DFT results

| Crystal | Space group | System | observed | Theory | Ionization energy [eV] |
|---|---|---|---|---|---|
| SrCaCoF₇ | Pnma | (010) surface, top layer F, then F and SrCaCoF₃, from the bulk band edges | - | HSE06 | 9.87 |
| Rb₂LiVCl₆ | C2/m | (010) surface, top layer 2 Cl, then Rb₂LiVCl₂, from the bulk band edges | - | r²SCAN+U | 6.69 |
| Sr2GaSbO6 | Fm-3m | (100) surface, ending in GaSbO4 over Sr2O2, from the bulk band edges | - | HSE06 | 6.70 |
| ordered GeSe₀.₅S₁.₅ | Cm | (201̄) surface, top layer S, then S and 2 Ge, from the bulk band edges | - | HSE06 | 6.99 |
| ZnO | P6₃mc | (101̄0) surface, top layer Zn₃O₃, then Zn₃O₃, from the bulk band edges | ZnO (zincite, P63mc): ionisation energy = 7.8 eV (film, nanostructure, nanocrystalline coating, surface not cleaned in vacuum, XPS valence band edge) | HSE06 | 6.97 |
| Cd₃BeTe₄ | P4̄3m | (110) surface, top layer CdBeTe₂, then Te, from the bulk band edges | - | r²SCAN+rVV10 | 5.60 |
| NaHSeO₄ | P2₁/c | (001) surface, top layer Na, then O, from the bulk band edges | - | HSE06 | 7.96 |
| Zn3MoN4 | Pmn21 | (001) surface, ending in N over Zn3Mo, from the bulk band edges | - | r2SCAN | 7.29 |
| In2BP3O12 | P63/m | (10-11) surface, ending in half a plane of O over P, from the bulk band edges | - | r2SCAN | 8.35 |
| MgNb₂O₄ | Pbcm | (110) surface, top layer 2 Nb, then 3 O, from the bulk band edges | - | HSE06 | 4.45 |
| stannite-type Cu₂CdSiTe₄ | - | (001) surface, top layer half a layer of Cu, then 2 Te, from the bulk band edges | - | HSE06 | 4.93 |
| LaInTeO₆ | P3̄1c | (101̄0) surface, top layer In (out of InTeO₂), then 2 O, TeO₂ (out of InTeO₂) and 2 O, from the bulk band edges | - | r2SCAN | 6.46 |